Calculations on Pd in an interstitial position in ordered ZnSe₀.₂₅S₀.₇₅ in P4̄3m (alloy with an ordered atomic arrangement) with DD-RSH-CAM yield a dNN(Pd–S) at q = +2 of 2.63 Å, a dNN(Pd–Zn) at q = +1 of 2.60 Å and a dNN(Pd–S) at q = 0 of 2.45 Å.